DFT results

[r2SCAN+rVV10] CuCdMnPtO6 [Pmma, no. 51]: Debye mean of the sound speeds = 3.25 km/s, highest sound speed in any direction = 7.06 km/s, lowest sound speed in any direction = 1.81 km/s, acoustic impedance of a polycrystal = 49.4 MRayl, least lattice thermal conductivity at 300 K by Cahill's model = 1.15 W/(m K)
[r²SCAN] ZrSnO4 [Pmmm, no. 47]: Debye mean of the sound speeds = 4.37 km/s, highest sound speed in any direction = 8.61 km/s, lowest sound speed in any direction = 2.50 km/s, acoustic impedance of a polycrystal = 45.3 MRayl, least lattice thermal conductivity at 300 K by Cahill's model = 1.26 W/(m K)
[r²SCAN] Cs2K4Pd3C6 [C2221]: Debye mean of the sound speeds = 1.87 km/s, highest sound speed in any direction = 5.98 km/s, lowest sound speed in any direction = 1.11 km/s, acoustic impedance of a polycrystal = 13.6 MRayl, least lattice thermal conductivity at 300 K by Cahill's model = 0.48 W/(m K)
[r²SCAN] CsRbAl6Ge2Sb4 [Pm]: Debye mean of the sound speeds = 2.45 km/s, highest sound speed in any direction = 4.58 km/s, lowest sound speed in any direction = 1.88 km/s, acoustic impedance of a polycrystal = 16.8 MRayl, least lattice thermal conductivity at 300 K by Cahill's model = 0.47 W/(m K)